Compound & Case & Functional & Ground-state multiplicity \\
\hline
gaseous V(OiPr)⁻ & anion of: isopropoxovanadium & ωB97M-V//ωB97X-D3(BJ) & 4 \\